Computed values

We ran DFT-PBEsol on the band of the rock of NH2 bonded to Si (4 modes per cell) at the reacting site before the step N-H* + HfCl4 → N-HfCl3* + HCl on fully passivated Si(100)-2×1 with one NH2 on each dimer atom along one side of the row and one H on each along the other (simulation cell of 1.2 nm²) (remark: not checked against measurements) and found that its infrared band strength per cell for out-of-plane polarisation is 0.4 km/mol.
When Ir(111) with adsorbed CO2 and no other surface species or termination layer (adsorbed as the whole molecule, 0.98 per square nanometre) is calculated with vdW-DF2 (remark: the same calculation in r2SCAN+rVV10 missed its lab check), the adsorption energy (negative if bound) is -0.17 eV.
When gaseous TaH2Cl⁻ (anion of: chlorodihydridotantalum) is calculated with ωB97M-V//ωB97X-D3(BJ) (remark: a ground state's spin is unsure), the spin multiplicity of the ground state is 4.
When an O atom (bonded to 3 Ga; to 1 In and 3 Ga without the defect; 2.44 Å from the defect) at an O vacancy (charge +2; the missing O was bonded to 1 In and 2 Ga; nearest metals Ga at 2.1 Å, In at 2.2 Å, Ga at 2.4 Å, Zn at 3.0 Å and Ga at 3.0 Å) in amorphous InGaZnO4 generated with a cooling rate of 270 K/ps is calculated with DFT (r2SCAN) (remark: not checked against measurements; a learned potential made the glass; includes a lasting rearrangement of the glass; without the cell's charged background, about 0.2 eV higher per unit of positive charge; with the core hole its sign may differ), the initial-state O 1s core-level shift (CLS) from the mean O binding energy in the defect-free film is 0.12 eV and the defect-induced initial-state shift in the O 1s binding energy of the same atom is 0.03 eV.
We ran HSE06 on r2SCAN geometries on an O atom (neighbours Ga at 1.77 Å (which has 3 O), Ga at 1.79 Å (4 O); 3.15 Å from the defect) at an O vacancy (charge +1; the missing O was bonded to 1 In and 2 Ga; nearest metals Ga at 1.5 Å, Ga at 2.0 Å, In at 2.5 Å, Ga at 3.3 Å and Ga at 3.6 Å) in indium gallium oxide (amorphous, 1 In per 5 Ga) (remark: not checked against measurements; a learned potential made the glass; this form is never the stable one in HSE06) and found that its ¹⁷O isotropic hyperfine coupling constant is -20.4 MHz, its ¹⁷O hyperfine tensor eigenvalue closest to zero is -9.3 MHz, its principal ¹⁷O hyperfine coupling constant of intermediate magnitude is -10.1 MHz and its principal ¹⁷O HFCC (largest in magnitude) is -41.7 MHz.
When a P atom occupying a W lattice site in monoclinic WO3 (tungstia) [#14] is calculated with hybrid DFT (HSE06), the d_min(P–O), q = -1 is 1.51 angstrom and the Δr(P) from the lattice site, q = -1 is 0.51 angstrom.
When the band of the bend of OH bonded to two Hf (mixed with the Hf-O stretch of OH bonded to two Hf; the lower in wavenumber of 2 such; one mode per cell) at the reacting site after the step Hf-O-H* + HfCl4 → Hf-O-HfCl3* + HCl (earlier: HfCl4 binds at O-H and loses Cl as HCl, then H2O replaces the grafted group's Cl with OH, releasing HCl (three times)) on α-cristobalite SiO2(101) slab bearing 4.9 single silanols (≡Si-OH) per square nanometer of surface (simulation cell of 1.6 nm²) is calculated with DFT-PBEsol (remark: not checked against measurements; the product may have lower forms), the infrared band strength per cell for out-of-plane polarisation is 15 km/mol.
When the reaction [C4H9O3P]H* + Ru(EtCp)2 → [C4H9O3P]Ru(EtCp)* + EtCpH (Ru(EtCp)2 = bis(ethylcyclopentadienyl)ruthenium) at a full inhibitor layer of butylphosphonic acid (bound by BuPO3H2 + OH* → PC4H10O3* + H2O; 5.4 per nm²) on amorphous Al2O3 with 7.2 OH per nm² (1.11 nm² cell, gas at 10 Pa) is calculated with transition-state theory on HSE06-D3(BJ)//r2SCAN+rVV10 (remark: not checked against measurements; an unconfirmed saddle; one patch of a glass that a learned potential made; the reference layer relaxed to a lower form; the separated products may be too high; the slab has a lower form; with estimated vibrations), the log10(net TOF / s⁻¹) at 150 °C, without competing reactions is -42.5, the log10(net TOF / s⁻¹) at 250 °C, without competing reactions is -34.8 and the log10(net TOF / s⁻¹) at 350 °C, without competing reactions is -29.6.